| compound | space group | case | functional | remark | ε(0) | experimental value |
|---|---|---|---|---|---|---|
| CsAu | Pm-3m, no. 221 | - | PBEsol | - | 10 | - |
| Mg2ZnO3 | I4/mmm, no. 139 | (100) plane strained biaxially by +0.5% | PBEsol | - | 14 | - |
| KYZnCl6 | P312, no. 149 | - | PBEsol | - | 8 | - |
| Li4UO5 | I4/m, no. 87 | +2.25% equibiaxial strain in (001), other strain components zero | N12 | - | 18 | - |
| Ba2ScNbO6 | Amm2, no. 38 | (010) plane strained biaxially by -1.5% | PBEsol | doubtful | 34 | unstrained Ba2ScNbO6 (phase not stated): static permittivity 35.7 (ceramic, microwave) |
| MgCd3Zn2S6 | P3m1, no. 156 | - | PBEsol | - | 9 | - |
| alpha-cristobalite GeO2 | P4_12_12, no. 92 | - | PBEsol | - | 6 | GeO2 (phase not stated): static permittivity 7.44 (in the basal plane, 298 K, infrared) |
| Cu2InAlO4 | P2/m, no. 10 | under 1.5 GPa | PBEsol | doubtful | 9 | - |
| MgNa2SnTe4 | I-4 | - | r2SCAN | doubtful: it relaxed to a cell whose proportions differ from the given one's by over 8% | 8 | - |
| InBr2I | P6_3/mmc, no. 194 | - | PBEsol | doubtful: it relaxed to a cell whose proportions differ from the given one's by over 8% | 12 | - |
| Y2Ge2O7 | P43212 | - | PBEsol | - | 12 | - |
| alpha-Na2UO4 | - | sheared by +4.5% between the [100] and [010] axes | PBEsol | - | 11 | - |